Y₃TaO₇ [P1̄, #2] | DFT-r2SCAN | highest polar LO phonon frequency: 764 cm^-1
α-MnS | r2SCAN and HSE06 | highest polar LO phonon frequency: 318 cm^-1
SrZn₂As₂ [P3̄m1, #164] | DFT-r2SCAN | highest polar LO phonon frequency: 228 cm^-1
CsGa3 [I-4m2] | DFT-r2SCAN | highest polar LO phonon frequency: 249 cm^-1
YAgP₂Se₆ [P3̄1c, #163] | r2SCAN and r2SCAN+rVV10 | highest polar LO phonon frequency: 453 cm^-1
C18H6Ca3O12 [R-3] | r2SCAN and r2SCAN+rVV10 | highest polar LO phonon frequency: 3173 cm^-1
Cs₃ReO₅ [Cmcm, #63] | DFT-r2SCAN | highest polar LO phonon frequency: 877 cm^-1
LiNbO3 [C2/c] | DFT-r2SCAN | highest polar LO phonon frequency: 826 cm^-1
Sr₄LaO(BO₃)₃ [Cm, #8] | DFT-r2SCAN | highest polar LO phonon frequency: 1323 cm^-1
In₄AsP₃ [P4̄3m, #215] | r2SCAN and r2SCAN+rVV10 | highest polar LO phonon frequency: 333 cm^-1
Ba₂ZrF₈ [Pnma, #62] | DFT-r2SCAN | highest polar LO phonon frequency: 532 cm^-1
Na₂PtS₂ [Cmc2₁, #36] | DFT-r2SCAN | highest polar LO phonon frequency: 357 cm^-1